First-principles data

reaction Rh(C2H4)2(acac)* → Rh(C2H4)(acac)* + C2H4* on Rh(100), acac: acetylacetonate
functional: rev-vdW-DF2
remark: DFT didn't follow the whole path
stretched Rh-C bond length in the TS geometry (bond breaking): 2.13 Å
absolute value of the transition-state imaginary frequency, frozen slab: 231 1/cm
net Bader charge of the adsorbate at the transition state: -0.46 e
zero-point energy correction to the forward activation energy: -0.03 eV